{"compound": "orthorhombic PdPtTe2", "space_group": "Pmmm, orthorhombic", "method": "LAK", "remark": "doubtful: it includes the strain energy of another functional's geometry", "E_form [eV per atom]": -0.40}
{"compound": "tetragonal WRuPtNi", "space_group": "I-4m2, tetragonal", "method": "GGA-PBEsol", "wavenumber of the lowest-lying optical phonon at the Brillouin zone centre (negative if imaginary) [1/cm]": 134.5, "phonon-limited basal-plane resistivity at room temperature [uOhm cm]": 22.07, "phonon-limited resistivity along the c axis at room temperature [uOhm cm]": 16.11, "electron-phonon coupling strength λ": 0.343, "electronic MFP λe (T = 300 K) [nm]": 5.563}